According to DFT-r2SCAN, Ti on Si's site next to a vacancy of C in 4H-SiC (P63mc) (4H polytype, charge -2, on the C site with 4 Si at 1.88 to 1.90 Å and the Si site with 4 C at 1.88 to 1.89 Å, atom: Ti with 3 C at 2.12 to 2.19 Å and 3 Si at 2.59 to 2.64 Å, part of the defect) has a net Bader charge on Ti in the ground state of 1.54 e.

At the LAK on r²SCAN geometries level, a Ga atom (bonded to 4 O; 3.86 Å from the defect) at an O vacancy with one H 2.8 Å away (charge -1; as H on metal; the missing O was bonded to 3 In and 1 Ga; the metals nearest to the vacant site are Ga at 1.4 Å, In at 2.0 Å, In at 2.5 Å, In at 3.6 Å and Ga at 3.9 Å) in In-Ga-Zn oxide (amorphous, 3:1:1 metal atomic ratio) (remark: such values missed their lab check; a learned potential made the glass; metals trap two of the electrons, and in HSE06 such forms are almost never as stable as charge +1) shows a gallium-71 quadrupolar coupling C_Q of 9.3 MHz.

According to PBE0-D3(BJ)//ωB97X-D3(BJ), the gas-phase dissociative electron attachment e⁻ + Mn(OH)(hfac) → Mn(hfac)⁻ + OH (hfac: hexafluoroacetylacetonato) (remark: not checked against measurements) has a thermochemical threshold Eth(0 K) of 2.20 eV.

At the DFT-r2SCAN level, the carbon-lanthanum pair (CO–LaHf) in baddeleyite-type HfO2 (charge +3, at a 3-fold site of O, C1 symmetry, local vibrational mode: the highest of 3, mainly a stretch of O-C) (remark: its lab check passed, but had no case like this) shows an ω_harm of 1322 1/cm, an ω_harm (¹²C → ¹³C at the defect's C) of 1291 1/cm and an ω_harm (¹⁶O→¹⁸O, one O at 1.30 Å from defect C) of 1297 1/cm.

At the RPBE//rev-vdW-DF2 level, the reaction N2H4* → 2 NH2* on Mo(321) precovered with 7.2 Cl per nm² (1.11 nm² cell) (remark: any barrier to entering the layer is left out) shows an ETS relative to the gas-phase reactant of -0.09 eV.

According to B3LYP-D4/C-PCM, the first transition state in the aqueous cleavage of the Si-O bond of Si-OH at a corner of the cage Si4O6, whose other corners bear H (a cluster model of SiO2) by OH⁻ (3 further explicit waters, etchant at 1 mol/L, associative path; at this point: Si-O forms and 2 H transfers) has a Si-O bond distance (bond to the leaving group) of 1.607 Å, a modulus of the imaginary frequency ωi of 157 1/cm, a Si···O distance for the bond being formed of 2.220 Å and an angle θ between the incipient bond and the bond to the leaving group (LG) of 84 °.

At the r²SCAN+rVV10 level, a surface Al atom (bonded to 3 N, and to W of the adsorbate; 0.1 Å above the adsorbate-free surface's top heavy atom) beside reacted W(CO)6 (split into C6O5W (on Al and N) and O (on Al)) on bare AlN(10-10) (coverage 1.08 per nm²) (remark: other products may be lower) shows a length of the shortest aluminum–nitrogen bond of 1.85 Å, a largest bonded Al–N distance of 1.93 Å and an Al–W bond length to the adsorbate of 3.02 Å.

At the harmonic transition-state theory on optB88-vdW//rev-vdW-DF2 level, the reaction Ir(Me-amd)(CO)2* → Ir(CH3NC(CH3)NCH2)(CO)2* + H* on Ir(111) precovered with 5.6 NH per nm² (1.61 nm² cell, Me-amd: N,N'-dimethylacetamidinate) (remark: the same calculation in rev-vdW-DF2 missed its lab check on clean surfaces' barriers; the layer has a lower arrangement that the search missed; the layer rearranges into a higher form than its reference, and a lower one may exist; the search may have missed a lower arrangement of the layer; may be too fast, as any rise to the separated fragments isn't counted) shows a 200 °C forward rate constant, log10(k/s⁻¹) of 4.4, a 300 °C forward rate constant, log10(k/s⁻¹) of 5.8, a 400 °C forward rate constant, log10(k/s⁻¹) of 6.8 and a log10 of the reactive sticking coefficient at 300 °C, neglecting site blocking by the layer of 0.0.